triclinic Ba2PbSn2S5 in P-1, No. 2; r2SCAN+rVV10; theoretical band gap 1.45 eV
tetragonal Rb2Tl8S5 in I422, No. 97; r2SCAN+rVV10; volume 29.7 Å³ per atom
tetragonal LaBiOS2; r2SCAN+rVV10; density 6.26 g/cm³; energy above competing phases -5 meV/atom; cohesive energy 5.14 eV/atom
elpasolite Cs2NaScF6; DFT-r2SCAN; bulk modulus 41 GPa
tetragonal EuMg2Si2 in P4/mmm, No. 123; DFT-r2SCAN; formation energy -0.41 eV per atom
Ni2PtP6 in P21/c; DFT-r2SCAN; formation energy -0.54 eV per atom
Cd3Si13P12Cl10 in P31m; r2SCAN+rVV10; bulk modulus 27 GPa
orthorhombic TlNbTeO6 in Ima2, No. 46; DFT-HSE06; formation energy -1.67 eV per atom
cubic K6OSeI2 in Fm-3m, No. 225; DFT-r2SCAN; volume 37.1 Å³ per atom
triclinic Se3I2Br2 in P-1, No. 2; r2SCAN+rVV10; cohesive energy 2.00 eV/atom
SrSi2 in Cmmm; DFT-r2SCAN; density 3.46 g/cm³; energy above competing phases 46 meV/atom; cohesive energy 4.09 eV/atom; states at Fermi level 0.37 per eV per atom [observed: SrSi2 (phase not stated): density 3.35 g/cm³ (cubic)]
rhombohedral Ta3C3SeCl in R-3m, No. 166; r2SCAN+rVV10; formation energy -0.47 eV per atom
fluorite-type niobium dihydride in Fm-3m, No. 225; DFT-r2SCAN; theoretical band gap 0.00 eV
tetragonal CoFeF4 in I41md, No. 109; r2SCAN+U; largest atomic moment 3.45 μB; magnetisation 0.00 T; lead of parallel spins over the best other order -17 meV per magnetic atom
monoclinic Na5Cu3Au2O10 in C2/m, No. 12; DFT-HSE06; theoretical band gap 2.23 eV
beta-YDS in C2/m, No. 12; DFT-HSE06; net magnetic moment 0.00 μB per atom
InI3 in R-3; r2SCAN+rVV10; density 5.28 g/cm³; energy above competing phases -131 meV/atom; cohesive energy 2.37 eV/atom [observed: InI3 (P21/c): cohesive energy 2.06 eV per atom (heats of formation); InI3 (monoclinic, P21/c): density 4.69 g/cm³ (298 K)]
hexagonal AlB4O6N in P63mc, No. 186; DFT-HSE06; theoretical least direct gap 9.22 eV
Li2IrAuZn2 in P-3m1; DFT-r2SCAN; formation energy -0.39 eV per atom
trigonal yttrium sesquitelluride (Y2Te3) in P-3m1, No. 164; DFT-HSE06; theoretical band gap 1.49 eV
AuClF in I-42d; DFT-HSE06; theoretical band gap 2.36 eV
monoclinic Pt3Te2Se4 in C2/m, No. 12; DFT-r2SCAN; net magnetic moment 0.00 μB per atom
trigonal W2KrTe4 in P-3m1, No. 164; r2SCAN+rVV10; volume 27.9 Å³ per atom
YNi3Mn4O12 in Im-3; DFT-r2SCAN; volume 9.5 Å³ per atom
orthorhombic CsCuAu2Te2 in Cccm, No. 66; DFT-r2SCAN; volume 30.5 Å³ per atom
triclinic Li9Mn4Ti3O16 in P-1, No. 2; DFT-r2SCAN; volume 9.1 Å³ per atom
orthorhombic BaB2O3F2 in Pnc2, No. 30; DFT-PBE; formation energy -2.90 eV per atom
tetragonal Hg4F9 in P-42m, No. 111; DFT-r2SCAN; density 9.30 g/cm³; energy above competing phases 81 meV/atom; cohesive energy 2.18 eV/atom; states at Fermi level 0.43 per eV per atom
hexagonal TaMnSi in P-62m, No. 189; DFT-PBE; bulk modulus 205 GPa
monoclinic Rb3Ag3F13 in C2/m, No. 12; DFT-r2SCAN; density 4.12 g/cm³; energy above competing phases 29 meV/atom; cohesive energy 2.98 eV/atom
tetragonal W2OsB2 in P4/mnc, No. 128; DFT-r2SCAN; volume 11.2 Å³ per atom
hexagonal Ti4VS5 in P-6m2, No. 187, no spin; DFT-r2SCAN; formation energy -1.50 eV per atom